Calculated properties

IrGeP in Pmn21, #31
functional: GAM
atomic volume: 16.0 Å³/atom

Zr2MnRh in P4/mmm, #123
functional: PBEsol
atomic volume: 16.3 Å³/atom

Ca3YPd4 in P4/mmm
functional: r2SCAN
atomic volume: 21.6 Å³/atom

Ti2VTa2C5 in Cm, #8
functional: MACE-MPA-0 (machine-learned potential)
atomic volume: 10.3 Å³/atom

Ca3N2 in P-3m1, #164
functional: r2SCAN+rVV10
atomic volume: 16.9 Å³/atom

LaMn2GeSi in I4mm, #107
functional: PBEsol
atomic volume: 16.9 Å³/atom

Ir4Pb3Ge in Pmm2, #25
functional: PBEsol
atomic volume: 19.4 Å³/atom

Ga6PAs5 in C2, #5
functional: PET-OMat-S (machine-learned potential)
atomic volume: 23.3 Å³/atom

In6PSb5 in C2/m, #12
functional: MACE-MPA-0 (machine-learned potential)
atomic volume: 27.4 Å³/atom

La3AuAg3 in Imm2, #44
functional: PET-OMat-S (machine-learned potential)
atomic volume: 27.4 Å³/atom

Sc2In2GaN5 in C2/m, #12
functional: SevenNet-l3i5 (machine-learned potential)
atomic volume: 11.9 Å³/atom

Ti2NbCo in Cmmm, #65
functional: PBEsol
atomic volume: 14.8 Å³/atom